When AgCu2Sn in Ama2 is calculated with PET-OMat-S (machine-learned potential), the B0 is 91 GPa.
When the (010) surface of InS in Pnnm (10.7 Å film) is calculated with MACE-MPA-0 (machine-learned potential), the surface energy is 0.64 J/m2.
When a neutral vacant zirconium site (Va_Zr) in ZrPtSi2 in Pmc21 (32-atom cell, from the pure elements) is calculated with PBE (remark: doubtful: it includes the strain energy of another functional's geometry), the formation energy is 1.99 eV.
When the (100) surface of Th2S3-type Ti2O3 in Pnma (11.7 Å film) is calculated with PBEsol, the average distance from each atom to its closest neighbor is 1.980 angstrom, the distance between the top and bottom atomic planes of the slab is 11.87 angstrom and the shortest nearest-neighbor distance is 1.840 angstrom.
We ran r²SCAN+SOC on a neutral vacant carbon site (Va_C) (next to 6 Ta) in Ta2NbC3 in P-3m1 (24-atom cell) and found that its average DOS within approximately ±0.4 eV of the Fermi level is 0.352 states/eV per atom.
When Zn substituting for Al (site 1 of 2) in D022 TaAl3 in I4/mmm (6.67% Zn) is calculated with PBEsol, the average DOS within approximately ±0.4 eV of the Fermi level is 0.211 states/eV per atom.
When a (10-10)-cut slab of AuCuSn2 (about 7 Å thick) is calculated with RPBE+D3 (remark: doubtful), the average DOS within approximately ±0.2 eV of the Fermi level is 0.535 states/eV per atom.
We ran PBE on substitutional bromine on the chlorine site (Br_Cl) (next to 1 Sc) in NaScCl4 in Pbcn (1 in 16) and found that its unit-cell edge length a is 6.388 angstrom, its lattice parameter b is 15.68 angstrom, its lattice parameter c is 6.428 angstrom, its average nearest-neighbor distance at the doped site is 2.566 angstrom and its per-atom volume change ΔV/V0 is 1.345 %.
When an ultrathin sheet of 3R-MoSSe (2 layers) is calculated with LDA (remark: doubtful), the E_vac − E_CBM is 4.96 eV.
We ran LDA on an ultrathin sheet of Ga6Te3Se2S (remark: doubtful: the cell and its end members may not have kept one structure) and found that its mixing enthalpy ΔH_mix with respect to Ga2TeSe and Ga2TeS in the same 2D structure is -2.117 meV/atom.
We ran PBE on the (010) surface of Ta2O5 in Pmmn (19.7 Å film) and found that its E_vac − E_CBM is 4.53 eV. Experimentally, Ta2O5 (phase not stated) has an electron affinity of 3.3 eV.
We ran PBE on substitutional boron on the nitrogen site (B_N) (next to 3 Ti and 3 Zr) in ordered Zr0.5Ti0.5N in R-3m (1 in 16) and found that its unit-cell edge length a is 3.148 angstrom, its lattice parameter c is 30.72 angstrom, its ⟨dNN⟩ (dopant site, 6-fold coordination) is 2.238 angstrom and its per-atom volume change ΔV/V0 is 1.147 %.
When a sheet of HfZrS4 in P2/m (2 layers) is calculated with PBEsol, the ionization potential (IP) is 6.34 eV.
When CdZn4S4Te(11-20) surface in R3m (4.0 Å film) is calculated with PBE, the surface energy is 0.19 J/m2.
When MoCrSi2 in P21 is calculated with PBEsol, the formation enthalpy is -0.36 eV per atom.
We ran PBEsol on a (100)-cut slab of InSb (about 14 Å thick, with As for the outermost Sb) and found that its average DOS within approximately ±0.2 eV of the Fermi level is 0.435 states/eV per atom.